In2Al4P5As [P3m1] by HSE => theoretical smallest valence-to-conduction band gap at the same k-point 2.384 eV